crystal & symmetry & case & theory & remark & Q at fixed vacancy concentration [eV] \\
\hline
Nb2N & P-31m & Ca migration by the vacancy mechanism, on Nb's site, paired with a vacancy of Nb & optB86b-vdW on r2SCAN geometries & the same calculation in r2SCAN missed its lab check & 3.14 \\